Task: estimate the HSE06 result for the (110) surface of ScHfRuCo (F-43m) (4.4 Å film).
Answer: near-Fermi-level density of states (DOS, window half-width ≈ 0.2 eV) 0.472 states/eV per atom

Q: What does optB88-vdW give for a neutral Zn vacancy in ZnP2O4H4 (Pmma) (44-atom cell)?
A: The calculated largest energy gap near the Fermi level is 4.377 eV and the calculated energy gap between occupied and unoccupied states is 0.000 eV.

Task: estimate the PET-OMat-S (machine-learned potential) result for zinc-site lithium (Li$_\text{Zn}$) in a sheet of ZnIn$_2$Se$_4$ (1 in 4).
Answer: substitutional energy 0.3 eV

Task: estimate the LDA result for a neutral nitrogen interstitial defect (N$_\text{i}$) in tetragonal Y$_2$AgGe$_2$ (P4/mbm, no. 127) (30-atom cell).
Answer: near-Fermi-level density of states (DOS, window half-width ≈ 0.4 eV) 0.401 states/eV per atom

Task: estimate the vdW-DF-C09 result for a film with its surfaces parallel to the (001) planes of SrCo$_4$Ge$_6$ (about 8 Å thick (on the ordered crystal's own axes), with Si for the outermost Ge).
Answer: E$_{vac}$ − E$_{VBM}$ 4.1 eV

Q: What does HSE12 give for a neutral calcium antisite on the gallium site (Ca$_\text{Ga}$) (8-fold site) in tetragonal CaIrGa$_3$ (I4mm, no. 107) (25-atom cell)?
A: The near-Fermi-level density of states (DOS, window half-width ≈ 0.4 eV) is 0.367 states/eV per atom.

Task: estimate the LDA result for the (100) facet of tetragonal BaMg$_2$Si$_2$ (I4/mmm, no. 139) (13.8 Å film).
Answer: E$_{vac}$ − E$_F$ 3.3 eV

Q: What does r2SCAN give for silver-site lead (Pb$_\text{Ag}$) in rhombohedral AgInSe$_2$ (R$\bar{3}$m, no. 166) (25% Pb)?
A: The unit-cell edge length a is 4.013 angstrom, the c lattice constant is 20.27 angstrom, the mean distance between the dopant and its 6 nearest neighbours is 2.973 angstrom and the ΔV/V (per-atom volumes) is 4.455 %.

Task: estimate the r2SCAN result for bromine-site iodine (I$_\text{Br}$) (site 1 of 2) in triclinic Sc$_4$BBr$_3$Cl$_2$ (P$\bar{1}$, no. 2) (1 in 9).
Answer: unit-cell edge length a 3.667 angstrom, unit-cell parameter b 7.760 angstrom, c lattice constant 8.563 angstrom, mean distance between the dopant and its 4 nearest neighbours 2.995 angstrom and ΔV/V (per-atom volumes) 2.413 %

Q: What does optB86b-vdW give for sulfur-site arsenic (As$_\text{S}$) (site 6 of 8) in trigonal TiSn$_3$S$_8$ (P3m1, no. 156) (1 in 24) (remark: doubtful: the moment doesn't fit the electron count, so bands are partly filled on this k-mesh)?
A: The net magnetic moment of the simulation cell (spin only) is 0.709 Bohr magnetons and the largest atomic spin magnetic moment is 0.137 Bohr magnetons.

Task: estimate the OFR2 result for monoclinic BaIrPtS$_2$O$_4$ (C2, no. 5) (remark: doubtful: it includes the strain energy of another functional's geometry).
Answer: alloy formation enthalpy from the P312 parent compounds BaIrPtO$_6$ and BaIrPtS$_6$ 31.63 meV per atom

Task: estimate the PET-OMat-S (machine-learned potential) result for orthorhombic ZrNbFe$_2$AsP (Pmn2$_1$, no. 31).
Answer: polycrystalline shear modulus in the Voigt-Reuss-Hill approximation 98.00 GPa, VRH-averaged elastic modulus E 252.8 GPa, maximum phonon frequency at Γ (simulation cell) 383.1 cm^-1, alloy formation enthalpy from the Pmn21 parent compounds ZrNbFe$_2$P$_2$ and ZrNbFe$_2$As$_2$ 8.405 meV per atom, Poisson's ratio (Hill) 0.290 and polycrystalline longitudinal sound velocity 6.465 km s⁻¹

Task: estimate the LDA result for the (101) facet of tetragonal scheelite BiVO$_4$ (I4$_1$/a, no. 88) (9.3 Å film).
Answer: E$_{vac}$ − E$_{VBM}$ 6.5 eV

Task: estimate the PET-OMat-S (machine-learned potential) result for selenium-site bromine (Br$_\text{Se}$) (site 4 of 4) in trigonal Zr$_3$S$_2$Se$_4$ (P3m1, no. 156) (1 in 16) (remark: doubtful: it includes the strain energy of another functional's geometry).
Answer: substitutional energy -0.3 eV

Task: estimate the HSE06 result for a neutral tin antisite on the indium site (Sn$_\text{In}$) in hexagonal Au$_2$InSn$_3$ (P$\bar{6}$m2, no. 187) (36-atom cell, from the pure elements) (remark: doubtful: it includes the strain energy of another functional's geometry).
Answer: defect formation enthalpy ΔH$_f$ 0.0 eV

Task: estimate the MACE-MPA-0 (machine-learned potential) result for a neutral vacancy on the cadmium sublattice (V$_\text{Cd}$) (site 2 of 3) in rhombohedral Cd$_5$Sn$_3$Se$_8$ (R$\bar{3}$m, no. 166) (32-atom cell, from the pure elements).
Answer: defect formation enthalpy ΔH$_f$ 0.8 eV

Q: What does r2SCAN give for tetragonal LaSc$_5$Zn$_4$ (P4/mmm, no. 123)?
A: The volume per atom is 21 Å^3/atom.

Q: What does r²SCAN+rVV10 give for the (100) facet of tetragonal Sc$_4$FeCo$_3$ (I4/mmm, no. 139) (10.8 Å film)?
A: The E$_{vac}$ − E$_F$ is 4.1 eV.

Q: What does HSE06 give for monoclinic Sr$_3$CaPt$_2$Cu$_2$Al$_8$ (Cm, no. 8)?
A: The volume per atom is 21 Å^3/atom.

Q: What does SOGGA give for the (110) facet of orthorhombic Ag$_2$ZnF$_5$ (Cmcm, no. 63) (8.0 Å film) (remark: doubtful: it includes the strain energy of another functional's geometry)?
A: The E$_{surf}$ is 0.2 J m⁻².

Task: estimate the HSE12s result for Au substituting for Ag in Sc3AgIn2 (P-3m1) (1 in 6).
Answer: near-Fermi-level density of states (DOS, window half-width ≈ 0.4 eV) 0.537 states/eV per atom

Task: estimate the HSE06 result for Ba6Au3As2P (Immm) (remark: doubtful: it includes the strain energy of another functional's geometry).
Answer: alloy formation enthalpy from the Fm$\bar{3}$m parent compounds Ba$_2$AuP and Ba$_2$AuAs -0.100 meV per atom

Q: What does rVV10 give for a two-dimensional crystal of monoclinic TaMoSe$_4$ (Cm, no. 8) (1 layer)?
A: The cleaving energy is 0.5 J m⁻².

Task: estimate the BEEF-vdW result for Cd substituting for Mg in Mg2HfPd9 (P4/mmm) (1 in 4).
Answer: near-Fermi-level density of states (DOS, window half-width ≈ 0.4 eV) 0.798 states/eV per atom

Task: estimate the optPBE-vdW result for the (101) facet of tetragonal HfSb$_2$ (I4/mcm, no. 140) (9.0 Å film) (remark: doubtful: it includes the strain energy of another functional's geometry).
Answer: E$_{surf}$ 0.8 J m⁻²

Q: What does PBEsol give for the (100) facet of tetragonal TaZn$_8$ (I4/mmm, no. 139) (12.3 Å film)?
A: The near-Fermi-level density of states (DOS, window half-width ≈ 0.2 eV) is 0.375 states/eV per atom.

Q: What does MS-B86bl give for orthorhombic WRuCuNi (Pmmm, no. 47) (remark: doubtful: it includes the strain energy of another functional's geometry)?
A: The alloy formation enthalpy from the P4/mmm parent compounds WRuNi$_2$ and WRuCu$_2$ is 6.717 meV per atom.

Q: What does r2SCAN give for Cu4InGaAl2S8 (Amm2)?
A: The formation energy is -0.8 eV atom⁻¹.

Q: What does HSE06 give for the (100) surface of Sr2CoOsO6 (I4/m) (5.5 Å film) (remark: doubtful: the cells may be in different spin or electronic states, so their differences needn't come from the stated change)?
A: The E$_{vac}$ − E$_{CBM}$ is 3.2 eV.

Q: What does HSE06 give for a (11-20) film of RaO (about 12 Å thick, with Ba for the outermost Ra)?
A: The E$_{vac}$ − E$_{VBM}$ is 2.7 eV.

Task: estimate the r2SCAN result for hexagonal Pt$_5$In (P$\bar{6}$2m, no. 189).
Answer: unit-cell edge length a 4.875 angstrom and c lattice constant 4.659 angstrom

Q: What does r²SCAN+SOC give for tungsten-site chromium (Cr$_\text{W}$) (site 3 of 4) in orthorhombic W$_2$TiMoSi$_4$ (Pmm2, no. 25) (1 in 8)?
A: The near-Fermi-level density of states (DOS, window half-width ≈ 0.4 eV) is 0.492 states/eV per atom.